With r2SCAN, we obtain for Ba$_{3}$Te$_{4}$O$_{11}$ in P$\bar{1}$ a mean phonon frequency ⟨ω⟩ for Ba atoms of 99 cm^-1, a mean phonon frequency ⟨ω⟩ for Te atoms of 176 cm^-1 and a mean phonon frequency ⟨ω⟩ for O atoms of 381 cm^-1.